{"compound": "tetragonal AuCu2SbS4", "space_group": "#121", "system": "-2% uniaxial deformation along [001]", "method": "PET-MAD-S 1.6 (machine-learned potential)", "average volume per atom [Å³/atom]": 20.6}
{"compound": "monoclinic Sc4InYN6", "space_group": "#12", "method": "DSH", "calculated lowest direct bandgap [eV]": 2.852}
{"compound": "Sc3MoRu4", "space_group": "P4/mmm", "method": "HSE", "formation energy from the elements [eV/atom]": -0.56}
{"compound": "tetragonal Hf3Ag", "space_group": "#123", "method": "HSE12s", "calculated E_g [eV]": 0.00}
{"compound": "BaCuAgVS4", "space_group": "C2", "method": "HSE", "remark": "doubtful", "calculated E_g [eV]": 0.84}
{"compound": "LaAlS2", "space_group": "P21/m", "method": "TPSS", "hole effective mass (harmonic mean over directions) [m₀]": 0.849}
{"compound": "tetragonal Ba2Ca2SbTe2Cl", "space_group": "#139", "method": "mBEEF", "formation energy from the elements [eV/atom]": -1.82}
{"compound": "Cs4CdHgBr2", "space_group": "Amm2", "method": "r²SCAN", "theoretical density [g/cm^3]": 4.026, "mean nearest-neighbour (NN) spacing [Å]": 3.451, "a [Å]": 5.211, "b lattice parameter [Å]": 5.269, "unit-cell parameter c [Å]": 30.17, "mean interatomic distance between mercury and its 2 nearest neighbouring atoms [Å]": 2.922}
{"compound": "tetragonal NiAu3", "space_group": "#123", "system": "-4.5% biaxial strain in (001), no Poisson relaxation", "method": "EAM (force field)", "lowest zone-centre optic mode frequency (negative when imaginary) [cm-1]": 74.11}
{"compound": "orthorhombic W2VSi2Ge", "space_group": "#65", "method": "RPA@r2SCAN", "formation energy from the elements [eV/atom]": 0.18}
{"compound": "orthorhombic CuMg3Zn2", "space_group": "#38", "system": "lattice parameters set to AgMg3Zn2 values", "method": "GGA-PBEsol", "lowest zone-centre optic mode frequency (negative when imaginary) [cm-1]": 73.47}
{"compound": "NiCu4", "space_group": "I4/m", "method": "PET-OMat-S (machine-learned potential)", "lowest zone-centre optic mode frequency (negative when imaginary) [cm-1]": 162.2}
{"compound": "monoclinic Pb2HgSnSe4", "space_group": "#10", "method": "HSE", "density of states within about 0.2 eV of the Fermi energy [states/eV per atom]": 0.057}
{"compound": "rhombohedral SrAlInSnO6", "space_group": "#146", "method": "GGA-PBEsol", "formation energy from the elements [eV/atom]": -2.28}
{"compound": "ZnCd5Se6", "space_group": "P31m", "method": "GGA-PBEsol", "average volume per atom [Å³/atom]": 27.1}
{"compound": "RbZnSbI6", "space_group": "P312", "method": "SCAN", "remark": "doubtful: it includes the strain energy of another functional's geometry", "formation energy from the elements [eV/atom]": -0.85}
{"compound": "CuPt-ordered Ga2SbAs", "system": "1/1 SL", "method": "PET-OMat-S (machine-learned potential)", "average volume per atom [Å³/atom]": 26.9}
{"compound": "hexagonal Hf3N", "space_group": "#182", "method": "MS-B86bl", "average volume per atom [Å³/atom]": 17.2}
{"compound": "rhombohedral CaCd2ZnTe4", "space_group": "#160", "method": "r²SCAN", "lowest zone-centre optic mode frequency (negative when imaginary) [cm-1]": 13.36, "average electronic part of the relative permittivity": 6.556, "direction-averaged n(0)": 2.561}
{"compound": "orthorhombic Pb3SnS4", "space_group": "#38", "system": "+1.6% equibiaxial strain in (001)", "method": "rVV10", "strain energy [meV atom⁻¹]": 5.023, "mean in-plane stress (negative in compression) [GPa]": 1.834}
{"compound": "MoAlSi", "space_group": "Fdd2", "system": "on the lattice of TaAlSi", "method": "HSE12s+SOC", "calculated E_g [eV]": 0.00}
{"compound": "Zr2AuAg", "space_group": "Pmmm", "method": "r²SCAN", "electrical resistivity at 300 K [μΩ·cm]": 27.3}
{"compound": "tetragonal CsRb2KH4", "space_group": "#123", "system": "-1.5% equibiaxial strain in (001)", "method": "PET-OMat-S (machine-learned potential)", "average volume per atom [Å³/atom]": 27.6}
{"compound": "orthorhombic Pb3CdSeTe3", "space_group": "#38", "method": "HISS", "calculated E_g [eV]": 1.18}